| crystal | case | method | remark | shortest nonbonded H···F distance between adsorbate H and surface F [angstrom] | largest Δd(C-H) on adsorption [angstrom] |
|---|---|---|---|---|---|
| CH4 on Si(111) whose top Si atoms each carry one F | not dissociated, surface concentration 0.87E14 cm-2 | r²SCAN+rVV10 | an idealized termination | 2.90 | 0.001 |